| crystal | symmetry | system | theory | remark | result |
|---|---|---|---|---|---|
| CdSnF6 | R-3 | In substituting for Cd, 1 in 4 | PBE+D3(BJ) | doubtful | net spin magnetic moment per cell 0.013 μ_B; highest spin moment of any atom 0.001 μ_B |
| ordered Al0.5Ga0.5P0.25As0.75 | Pm | neutral Al vacancy (next to 4 As), 32 atoms per supercell | r2SCAN | doubtful: the moment doesn't fit the electron count, so bands are partly filled on this k-mesh | net spin magnetic moment per cell 1.889 μ_B; highest spin moment of any atom 0.165 μ_B |
| Al2O3 | R3m | N substituting for O (site 2 of 3), under -2% of biaxial strain in the (0001) plane, 4.76% N | PBE | - | net spin magnetic moment per cell 0.998 μ_B; highest spin moment of any atom 0.512 μ_B |
| ZnCr2O4 | I41/amd | F substitutional on O, 1 out of 16 | PBEsol | doubtful: the moment doesn't fit the electron count, so bands are partly filled on this k-mesh | net spin magnetic moment per cell 0.889 μ_B; highest spin moment of any atom 3.327 μ_B |
| HfO2 | P-3m1 | neutral interstitial Hf, 27 atoms per supercell | r2SCAN+D3(BJ) | doubtful: the moment doesn't fit the electron count, so bands are partly filled on this k-mesh | net spin magnetic moment per cell 1.482 μ_B; highest spin moment of any atom 0.134 μ_B |
| InGa2N3 | P63mc | Mn substitutional on Ga (site 1 of 2), 1 out of 12 | revPBE | doubtful: the moment doesn't fit the electron count, so bands are partly filled on this k-mesh | net spin magnetic moment per cell 3.876 μ_B; highest spin moment of any atom 3.602 μ_B |
| YTaO4 | P21 | N substitutional on O (next to 3 O, 2 Ta and 2 Y), 1 out of 16 | PBEsol | - | net spin magnetic moment per cell 1 μ_B; highest spin moment of any atom 0.504 μ_B |
| cubic Rb2PtI6 | - | neutral interstitial I, 36 atoms per supercell | PBE | doubtful: the moment doesn't fit the electron count, so bands are partly filled on this k-mesh | net spin magnetic moment per cell 1.458 μ_B; highest spin moment of any atom 0.492 μ_B |
| Sc3Al2GaN6 | R3 | neutral Sc vacancy, 24 atoms per supercell | PBE | - | net spin magnetic moment per cell 3 μ_B; highest spin moment of any atom 0.533 μ_B |
| rutile TiO2 | P42/mnm | W substituting for Ti, 1 in 8 | PBEsol | doubtful | net spin magnetic moment per cell 0.363 μ_B; highest spin moment of any atom 0.096 μ_B |
| HAlO2 | Cmc21 | neutral H vacancy, 32-atom cell | vdW-DF-C09 | - | net spin magnetic moment per cell 0.998 μ_B; highest spin moment of any atom 0.554 μ_B |
| ordered Sn0.0625Si0.4375Ge0.5 | I-4m2 | neutral H interstitial defect, 32 atoms per supercell | PBE | doubtful | net spin magnetic moment per cell 0.221 μ_B; highest spin moment of any atom 0.031 μ_B |
| Mg4MnO5 | R-3m | neutral Mg vacancy (site 1 of 2), 40 atoms per supercell | LDA | doubtful: the moment doesn't fit the electron count, so bands are partly filled on this k-mesh | net spin magnetic moment per cell 17.83 μ_B; highest spin moment of any atom 4.358 μ_B |
| Ba2FeTaO6 | P4/mmm | H substitutional on O (next to 2 Fe), 16.7% H-doped | HSE06 | doubtful | net spin magnetic moment per cell 3.875 μ_B; highest spin moment of any atom 3.546 μ_B |
| Ga6AsN5 | P31m | Pb substitutional on Ga (site 2 of 3), 1 out of 18 | PBE | doubtful | net spin magnetic moment per cell 0.926 μ_B |
| γ-GaSe | R3m | Br substitutional on Se (site 2 of 2), biaxial ε∥ = -1.5% on (0001), 7.14% Br | PBE+D3(BJ) | doubtful | net spin magnetic moment per cell 0.271 μ_B; highest spin moment of any atom 0.007 μ_B |
| ordered Sn0.5Si0.5O2 | C2221 | neutral Sn vacancy, 24 atoms per supercell | WC | - | net spin magnetic moment per cell 4 μ_B; highest spin moment of any atom 0.871 μ_B |
| defect chalcopyrite ZnAl2Se4 | - | neutral Al vacancy (site 1 of 2), 35 atoms per supercell | PBEsol | - | net spin magnetic moment per cell 1 μ_B; highest spin moment of any atom 0.405 μ_B |
| CuAgGa2Se4 | I-4 | Pd substitutional on Cu, 1 out of 4 | optB86b-vdW | - | net spin magnetic moment per cell 0.997 μ_B; highest spin moment of any atom 0.415 μ_B |
| MgCr2O4 | I41/amd | neutral O vacancy, 28 atoms per supercell | r2SCAN | - | net spin magnetic moment per cell 0.000 μ_B; highest spin moment of any atom 3.034 μ_B |
| AlBN2 | Cm | neutral B vacancy, 32 atoms per supercell | rev-vdW-DF2 | - | net spin magnetic moment per cell 3 μ_B; highest spin moment of any atom 0.613 μ_B |
| α-quartz SiO2 | P3221 | N substituting for O, 1 in 18 | PBE | - | net spin magnetic moment per cell 1 μ_B; highest spin moment of any atom 0.292 μ_B |
| HfTiZr2O8 | I-42m | neutral Zr vacancy, 24-atom cell | mBJ | - | net spin magnetic moment per cell 4 μ_B; highest spin moment of any atom 0.756 μ_B |
| GeSi11 | P3m1 | In substitutional on Ge, 1 out of 4 | PBEsol | doubtful: the moment doesn't fit the electron count, so bands are partly filled on this k-mesh | net spin magnetic moment per cell 0.555 μ_B; highest spin moment of any atom 0.042 μ_B |
| GeSi5N8 | Pm | C substituting for N (site 1 of 8), 6.25% C | PBE | - | net spin magnetic moment per cell 1 μ_B; highest spin moment of any atom 0.233 μ_B |
| ordered Ta0.5Nb0.5VO5 | Pm | N substitutional on O (site 10 of 10), 5% N-doped | r2SCAN | - | net spin magnetic moment per cell 1 μ_B; highest spin moment of any atom 0.529 μ_B |
| ordered AlP0.75Sb0.25 | Amm2 | neutral Sb-on-Al antisite defect (next to 2 P and 2 Sb), 32 atoms per supercell | LAK | doubtful | net spin magnetic moment per cell 0.244 μ_B; highest spin moment of any atom 0.032 μ_B |
| BC8 | - | free-standing 2D crystal, closely spaced dopants | RPBE | doubtful | net spin magnetic moment per cell 0.220 μ_B; highest spin moment of any atom 0.010 μ_B |
| Ba2SrTi3O9 | P4mm | Ga substitutional on Ti (site 3 of 3), 1 out of 6 | LDA+U | doubtful | net spin magnetic moment per cell 0.474 μ_B; highest spin moment of any atom 0.069 μ_B |
| ordered MgGe0.5Si0.5N2 | Pc | S substitutional on N (site 1 of 4), 12.5% S-doped | r2SCAN | - | net spin magnetic moment per cell 0.980 μ_B; highest spin moment of any atom 0.130 μ_B |
| ScAlCO | P63mc | neutral C vacancy, 32 atoms per supercell | PBEsol | doubtful | net spin magnetic moment per cell 0.313 μ_B; highest spin moment of any atom 0.049 μ_B |
| Ba2SrO3 | P-3m1 | neutral Cu interstitial defect, 24 atoms per supercell | vdW-DF-C09 | doubtful | net spin magnetic moment per cell 0.001 μ_B; highest spin moment of any atom 0.000 μ_B |